{"formula": "HfCp2Me2 adsorbed on W(110), with half a layer of O in threefold hollows (2×1)", "case": "coverage 0.88 per nm², intact", "xc": "r2SCAN+rVV10", "remark": "at best metastable, as a reacted form is lower in r2SCAN+rVV10", "shortest adsorbate–surface C–W distance [angstrom]": 2.31, "maximum change in Hf–C bond length upon adsorption [angstrom]": 0.160, "maximum change in C–H bond length upon adsorption [angstrom]": 0.017}